| Formula | Space group | Case | Method | Remark | Result | measured |
|---|---|---|---|---|---|---|
| PdNi$_{3}$Si$_{4}$ | Pm | biaxially strained by +2% in the (100) plane | GGA-PBE | - | calculated band gap 0.00 eV | - |
| Li$_{3}$Co$_{2}$VO$_{6}$ | C2/m | [010] axis strained uniaxially by -2% | GGA-PBEsol | - | largest spin moment on one atom 1.508 μB; energy relative to the unstrained cell 3.358 meV/atom; uniaxial stress, positive in tension -6.334 GPa | - |
| RuCuAl$_{4}$ | P4/nmm | biaxially strained by -1% in the (001) plane | GGA-PBE | without LO-TO splitting | highest zone-center phonon 317 cm⁻¹ | - |
| FeGa2Se4 | I-42m | - | GGA-PBE | - | formation energy -0.45 eV per atom | - |
| ordered Hg$_{0.25}$Zn$_{0.75}$S | P3m1 | biaxially strained by -0.75% in the (0001) plane | GGA-PBE | - | electron effective mass 0.12 electron masses | - |
| PtGeSb2TeSe4 | Cm | - | revTPSS | doubtful: it includes the strain energy of another functional's geometry | formation energy -0.12 eV per atom | - |
| BSb | F$\bar{4}$3m | - | GGA-PBEsol | - | density 6.142 g/cm³; mean distance to the nearest neighbour 2.266 Å; lattice constant a 5.234 Å; mean distance from the Sb site to its 4 nearest neighbours 2.266 Å | - |
| Ga$_{3}$PAs$_{2}$ | Cc | - | r²SCAN | - | density 4.939 g/cm³; mean distance to the nearest neighbour 2.393 Å; lattice constant a 6.848 Å; lattice constant b 11.86 Å; lattice constant c 6.846 Å; β of the conventional cell 109.4 ° | - |
| BaCaHf2O6 | P4/mmm | - | GGA-PBEsol | - | formation energy -3.33 eV per atom | - |
| CaF2 | Fm-3m | - | GGA-PBE | - | lattice constant a 5.506 Å; density 3.107 g/cm³; mean distance to the nearest neighbour 2.384 Å | a = 5.463 Å (fluorite type), density 3.18 g/cm³ (cubic, 293 K) |
| Cu$_{6}$TeSe$_{5}$ | P3m1 | biaxially strained by -1% in the (0001) plane | GGA-PBE | - | volume 20.8 Å³ per atom | - |
| Zn2AsI | P-6m2 | at 1 GPa | GGA-PBEsol | - | change in volume -1.754 % | - |
| ordered Ge$_{0.125}$Si$_{0.875}$ | Cmm2 | - | GGA-PBE | - | volume 22.1 Å³ per atom | - |
| MnRhCd2 | Fm-3m | at 6 GPa | GGA-PBEsol | - | density of states within about 0.2 eV of the Fermi level 0.597 states/eV per atom; mean Fermi velocity 4.694 10⁵ m/s; spin polarisation near the Fermi level -28.12 %; largest spin moment on one atom 3.681 μB | - |
| MgHfO$_{3}$ | R32 | - | GGA-PBEsol | - | lowest optical phonon at the zone centre (negative if imaginary) 147.0 cm⁻¹; mean electronic relative permittivity 4.006; long-wavelength refractive index (mean over directions) 2.002; birefringence (extraordinary less ordinary index) 0.040 | - |
| Cd5SeTe4 | R3m | -1.6% biaxial strain in the (0001) plane | bond-order (force field) | - | volume 32.0 Å³ per atom | - |
| Zr$_{3}$Fe$_{4}$Sb$_{2}$ | P$\bar{6}$2m | [11$\bar{2}$0] axis strained uniaxially by +1.5% | GGA-PBE | doubtful: the average over energy may be far from the value at the Fermi level itself, and can even change the other way | density of states within about 0.2 eV of the Fermi level 0.805 states/eV per atom | - |
| CdMnO$_{2}$ | R$\bar{3}$m | biaxially strained by +1.2% in the (0001) plane | GGA-PBE | - | volume 12.5 Å³ per atom | - |
| CuPt-ordered Ga$_{0.5}$Al$_{0.5}$As | - | [1$\bar{1}$00] axis strained uniaxially by +3% | GGA-PBE | - | calculated band gap 0.43 eV | - |
| Pd4GeSi3 | Pm | +1.2% biaxial strain in the (001) plane | GGA-PBEsol | - | volume 15.1 Å³ per atom | - |
| MnPtGe | P4$_{2}$/mmc | - | MACE-MPA-0 (machine-learned potential) | - | elastic constant C44 29.32 GPa; Poisson's ratio (Hill average) 0.405; longitudinal speed of sound in a polycrystal 3.949 km/s; transverse speed of sound in a polycrystal 1.575 km/s; elastic Debye temperature 202.3 K | - |
| orthorhombic H2HgGeO4 | No. 26 | - | GGA-PBEsol | - | calculated band gap 0.41 eV | - |
| Y$_{5}$Si$_{3}$B | P6$_{3}$/mcm | - | GGA-PBE | - | volume 22.3 Å³ per atom | - |
| MnGeSb2TeSe4 | Cm | - | revTPSS | - | magnetic moment 0.56 μB per atom | - |
| CoAg$_{2}$Al | P3m1 | - | GGA-PBEsol | - | volume 14.6 Å³ per atom | - |
| TiS$_{2}$ | I$\bar{4}$2d | pressure: 1.5 GPa | GFN1-xTB (tight binding) | doubtful: it relaxed to a cell whose proportions differ from the given one's by over 8% | hole mass (harmonic mean over directions) 2.565 m_e | - |
| CdSc$_{2}$O$_{4}$ | Fd$\bar{3}$m | - | SevenNet-0 (machine-learned potential) | without LO-TO splitting | highest zone-center phonon 618 cm⁻¹ | - |
| CoPt$_{2}$NiAl$_{4}$ | I4mm | ε$_{biax}$ = +2% in the (001) plane, all other strains zero | GGA-PBEsol | - | mean distance to the nearest neighbour 2.533 Å; shortest distance from Al to its first shell of neighbours 2.499 Å; longest distance from Al to its first shell of neighbours 3.247 Å | - |
| In$_{3}$AlB$_{2}$N$_{6}$ | Cm | - | PBEsol+D3(BJ) | - | density of states within about 0.4 eV of the Fermi level 0.065 states/eV per atom | - |
| ZrNb$_{7}$N$_{8}$ | C2/m | biaxially strained by +1% in the (010) plane | PET-OMAD-S (machine-learned potential) | - | volume 10.8 Å³ per atom | - |
| YSc$_{3}$O$_{6}$ | R3 | ε$_{biax}$ = +4.5% in the (11$\bar{2}$0) plane, all other strains zero | GGA-PBE | - | calculated band gap 3.98 eV | - |
| Fe$_{3}$Pt$_{3}$Pd$_{2}$Ni$_{4}$ | Pmm2 | - | PET-OMat-S (machine-learned potential) | without LO-TO splitting | highest zone-center phonon 253 cm⁻¹ | - |